Calculated properties

pristine RuAl (110) facet, surface Ru atom (bonded to 6 Al and 4 Ru, and to 2 C of the adsorbate; 0.2 Å above the adsorbate-free surface's top heavy atom; one of 2 alike) beside intact adsorbed CpH, at a coverage of 1.00/nm² / r²SCAN ΔSCF on r²SCAN+rVV10 geometries (remark: its lab check passed, but had no case like this) / core-level Ru 3d5/2 binding-energy shift (relative to the substrate's own line): 0.30 eV / initial-state part of the Ru 3d5/2 shift (relative to the substrate's own line): 0.27 eV / final-state (screening) part of the Ru 3d5/2 shift (relative to the substrate's own line): 0.03 eV